Computed values

- zinc beryllium oxide Zn4BeO5 [P21/c]: r²SCAN density 5.27 g/cm³, energy above competing phases 55 meV/atom, cohesive energy 4.24 eV/atom
- Sc-Pt-Ga compound ScPt2Ga4 [R-3m]: r²SCAN density 10.22 g/cm³, energy above competing phases 20 meV/atom, cohesive energy 4.61 eV/atom, states at Fermi level 0.18 per eV per atom
- ZnTi2GeS6 [Pmn21]: r²SCAN+rVV10 net moment 0.00 μB/atom
- iron silver selenide Fe5AgSe2 [P4mm]: r²SCAN+rVV10 volume 16.9 Å³/atom
- MnRhO2(SeO3) [Pmma]: r²SCAN+U+rVV10 density 5.02 g/cm³, energy above competing phases 226 meV/atom, states at Fermi level 0.20 per eV per atom
- Hg2CdSeS2 [Cmc21]: HSE06 calculated least direct gap 0.83 eV
- molybdenum manganese carbide Mo12Mn12C5 [F-43m]: r²SCAN shear modulus 113 GPa, Young's modulus 279 GPa
- iron niobium telluride FeNbTe2 [Pmna], double counting: fixed, kelvin: 600: PBEsol+DMFT at 600 K with a fixed double counting, paramagnetic paramagnet's gap by DMFT 0.0 eV, mass enhancement by DMFT 2.60, electronic heat capacity coefficient γ by DMFT, per formula unit 38.4 mJ/(mol K²), paramagnet's largest lasting local moment along one axis by DMFT 1.50 μB, largest instantaneous local moment along one axis by DMFT 2.18 μB
- TiMnRuAl [F-43m]: r²SCAN+rVV10 net moment 0.00 μB/atom
- Zr2OSe3 [P-3m1]: r²SCAN+rVV10 net moment 0.00 μB/atom
- rubidium iron oxide RbFeO2 [Cc]: r²SCAN+U density 4.24 g/cm³, energy above competing phases -82 meV/atom
- samarium europium nickel carbide Sm4EuNi3C [Pmmn]: r²SCAN energy of formation -0.24 eV/atom
- scandium titanium oxide ScTi3O6 [I213]: r²SCAN+U energy of formation -3.33 eV/atom
- potassium gold oxide KAuO2 [Pmmm]: r²SCAN density 7.01 g/cm³, energy above competing phases 6 meV/atom, cohesive energy 3.40 eV/atom; vs measured: density = 7.06 g/cm³ (X-ray powder diffraction)
- titanium telluride Ti3Te7 [P21/m]: r²SCAN+rVV10 energy of formation -0.71 eV/atom
- Nb-Co compound NbCo2 [P4/mmm]: r²SCAN+rVV10 energy of formation -0.02 eV/atom; vs measured: NbCo2 (Fd-3m): formation enthalpy = -13.7 kcal/mol, or -0.198 eV/atom (298 K)